Formula  Symmetry  Case  Theory  Remark  Donor level below the CBM [eV]  Deepest defect transition level, from the nearer of the VBM and CBM [eV]
Sr3Ga4O9  P-1  interstitial Na  a hydrogen-like model (on r2SCAN's band mass)  a hydrogen-like estimate  0.06  0.06
Cu2CdGeSeS3  Cm  interstitial Cd  r2SCAN, against HSE06's band edges  -  0.61  0.61